Calculated properties

| crystal | system | functional | bond length from Hf to the ligand's carbonyl O [Å] | minimum Hf–OH bond distance [Å] | longest Hf–OH bond length [Å] | length of the Hf–O(aqua) bond [Å] |
|---|---|---|---|---|---|---|
| [Hf(CH4N2O)(OH)4(H2O)](aq) | octahedral, singlet, ligand bound by 1 carbonyl O; ligand, in any protonation state: urea | B3LYP-D4/C-PCM with no outer waters | 2.269 | 2.030 | 2.046 | 2.353 |